The (01-12) surface of Th2N2Te (P-3m1) was studied in r2SCAN+rVV10, where its surface energy equals 1.1 J/m2. Within r2SCAN+rVV10, a (10-10)-oriented surface of LaIr5 (P6/mmm) is found to have a surface energy of 2.1 J/m2. A (11-20)-oriented surface of hexagonal antiperovskite Ba3SbN was studied in r2SCAN+rVV10, where its surface energy equals 0.7 J/m2. A (11-21)-oriented surface of YAgSi (P-62m) was studied in r2SCAN, where its surface energy equals 1.3 J/m2. Within r2SCAN, a (0001)-oriented surface of ZrCuGa (P6_3/mmc) is found to have a surface energy of 1.9 J/m2. Within r2SCAN+rVV10, a (111)-oriented surface of CoIrCl6 (F222) (spin-restricted) (remark: may be polar) is found to have a surface energy of 0.4 J/m2. Within PBE, a (01-18)-oriented surface of Y3ThN4 (R-3m) is found to have a surface energy of 0.9 J/m2. A (100)-oriented surface of LiBiO2 (C2/c) was studied in r2SCAN+D4, where its surface energy equals 0.2 J/m2. A (001)-oriented surface of Hf2OsIr2Pt3 (C2/m) was studied in r2SCAN, where its surface energy equals 2.0 J/m2. Within r2SCAN+rVV10, a (114)-oriented surface of ThRh2Ge2 (I4/mmm) is found to have a surface energy of 1.7 J/m2. Within r2SCAN+rVV10, a (110)-oriented surface of TlSe-type InGaTe2 (I4/mcm) is found to have a surface energy of 0.3 J/m2. A (100)-oriented surface of rock salt lanthanum nitride was studied in PBE, where its surface energy equals 0.5 J/m2. Within r2SCAN+rVV10, a (100)-oriented surface of NiFe2As2Te4 (P2_1/c) (spin-restricted) is found to have a surface energy of 0.6 J/m2. Within r2SCAN+rVV10, a (001)-oriented surface of ZnMo2S7 (P-42_1m) is found to have a surface energy of 0.1 J/m2. Within r2SCAN, a (001)-oriented surface of LaDySi (Pnma) is found to have a surface energy of 1.1 J/m2. A (001)-oriented surface of RbPd2As2 (I4/mmm) (alt. termination) was studied in r2SCAN, where its surface energy equals 0.5 J/m2.